In the lab, unstrained SnO2 (P42/mnm) shows a band gap of 3.6 eV (bulk). According to HSE06@PBE, rutile SnO2 in P42/mnm (+1.6% biaxial strain in the (001) plane) has a calculated lowest direct band-gap energy E_dir of 2.559 eV. In experiments on unstrained InN (cubic, F-43m), the density is 6.97 g/cm³ (X-ray). According to PBE, InN in F-43m (-4.5% biaxial strain in the (001) plane) has a calculated density of 6.904 g/cm^3, a mean distance to the closest neighbouring atom of 2.164 Å, a shortest N–neighbor distance in the first coordination shell of 2.164 Å, a maximum distance from N to its first-shell neighbors of 2.164 Å and an εzz (z normal to the (001) plane) of 5.409 %.